Compound, Case, Theory, Remark, "Ge 2p BE shift with respect to GeH₄ vapour (energy zero: GaN valence band maximum for the solid, vacuum level for the vapour) [eV]"
SiO2 on the polar faces of GaN, added Ge atom (bonded to 3 N at 1.99 to 2.08 Å; 0.4 Å into the GaN from the interface at the Ga face (0001) of GaN) at a Ga dangling bond (backed by three N) with Ge in place of the Ga (charge 0; 0.4 Å into the GaN from the interface at the Ga face (0001) of GaN) in a stack, PBEsol ΔSCF on HSE06 geometries, atoms' shifts narrowly missed their lab check; one small model of the interface, -8.53